Calculated properties

Calculations on neutral platinum on the iridium site in Pt3IrZr2Si4 (P-4m2, No. 115) (40-atom simulation cell) with r2SCAN+D3(BJ) yield a near-Fermi-level density of states (DOS, window half-width ≈ 0.4 eV) of 0.233 states/eV per atom.
Calculations on rhenium on the titanium site in TiZrSe4 (P2/m, No. 10) (1 of 4 replaced) with r2SCAN+D3(BJ) yield a near-Fermi-level density of states (DOS, window half-width ≈ 0.4 eV) of 0.175 states/eV per atom, a spin polarization around the Fermi energy of -5.39 %, a net spin magnetization integrated over the cell of 2.973 μB and a largest atomic spin magnetic moment of 1.851 μB.